the reaction chd* → cyclo[CH2CHCHCHCHCH]* + H* on Ru(0001) precovered with 1.3 hfac per nm², 1.59 nm² cell, chd: 1,3-cyclohexadiene, hfac: hexafluoroacetylacetonate
functional: harmonic transition-state theory on r2SCAN+rVV10//rev-vdW-DF2
remark: the same calculation in rev-vdW-DF2 missed its lab check on clean surfaces' barriers; any barrier to entering the layer is left out; may be too fast, as any rise to the separated fragments isn't counted
log10 of the reaction probability per collision from the gas (300 °C, if the layer doesn't block it): 0.0

SiH4* dissociation to SiH3* + H* on Si/Mo(321) with 5.4 Si atoms/nm², slab area 1.11 × 10⁻¹⁴ cm² per cell
functional: harmonic transition-state theory on optB88-vdW//rev-vdW-DF2
remark: the same calculation in rev-vdW-DF2 missed its lab check on clean surfaces' barriers
log10 of the reaction probability per collision from the gas (300 °C): 0.0

Rh(acac)(CO)2(ads) → Rh(acac)(CO)(ads) + CO(ads) on Rh(211) at a precoverage of 5.6 Al nm⁻², 1.78 nm² cell, acac: acetylacetonate
functional: harmonic transition-state theory on RPBE//rev-vdW-DF2
remark: may be too fast, as any rise to the separated fragments isn't counted
log10 of the reaction probability per collision from the gas (300 °C): 0.0

surface reaction HCHO(ads) → HCO(ads) + H(ads) on Ir(111) precovered with 1.9 ethylcyclopentadienyl groups per nm², slab area 1.61 × 10⁻¹⁴ cm² per cell
functional: harmonic transition-state theory on RPBE//rev-vdW-DF2
remark: any barrier to entering the layer is left out; the saddle is mainly another motion than the bond's breaking
log10 of the reaction probability per collision from the gas (300 °C, if the layer doesn't block it): -6.3